According to revPBE, neutral silicon on the carbon site (site 2 of 6) in PbSi₅C₆ (P3m1) (36-atom cell, μi = μi(pure element)) (remark: doubtful: it includes the strain energy of another functional's geometry) has a formation energy of 3.27 eV. At the PBE+D3 level, a neutral vacancy on the oxygen sublattice in stishovite (SiO₂) (P4₂/mnm) (24-atom simulation cell, Si-rich chemical potentials) (remark: doubtful: it includes the strain energy of another functional's geometry) shows a formation energy of 2.35 eV. At the DFT (r2SCAN) level, a neutral vacancy on the tungsten sublattice in WMoTe₄ (Pmma) (24-atom cell, μi = μi(pure element)) (remark: doubtful: it includes the strain energy of another functional's geometry) shows a formation energy of 2.66 eV. According to PET-OMat-S (machine-learned potential), neutral niobium on the tantalum site in Li₂TaNbO₆ (R3) (40-atom cell, μi = μi(pure element)) has a formation energy of 1.14 eV. At the DFT (PBE) level, a neutral Co vacancy in fluorite-type CoSi2 (Fm-3m) (24-atom cell, Si-rich) shows a formation energy of 1.12 eV. According to PET-OMat-S (machine-learned potential), neutral carbon on the silicon site in wurtzite SiC (36-atom simulation cell, Si-rich chemical potentials) has a formation energy of 3.98 eV. At the MACE-MPA-0 (machine-learned potential) level, a neutral H interstitial in SnGeSeTe (R3m) (28-atom cell, from the pure elements) shows a formation energy of 0.80 eV. At the MACE-MPA-0 (machine-learned potential) level, a neutral oxygen interstitial in α′-Ag₃In (32-atom simulation cell, Ag-rich chemical potentials) shows a formation energy of -0.66 eV.